First-principles data

| Formula | System | Theory | Remark | Energy barrier measured from the adsorbed state [eV] | TS energy vs. separated reactants [eV] | Reverse reaction barrier relative to the adsorbed product state [eV] | Overall barrier height, largest energy difference between any state and a later, higher one, counting desorption [eV] |
|---|---|---|---|---|---|---|---|
| α-cristobalite SiO₂(101) with 4.9 single Si-OH groups per nm² | reaction O-Hf(NEtMe)3* + H2S → O-Hf(NEtMe)2(SH)* + HNEtMe (co-reactant's ligand exchange; following O-H* + Hf(NEtMe)4 → O-Hf(NEtMe)3* + HNEtMe; the grafted Hf is bonded to one O and one OH of the surface), slab model with a 1.63 nm² lateral cell | ωB97M-V//r2SCAN+rVV10 | r2SCAN+rVV10 missed its lab check on barriers; a lower path may exist; the saddle may be that of another motion | 0.51 | 0.05 | 0.71 | 0.53 |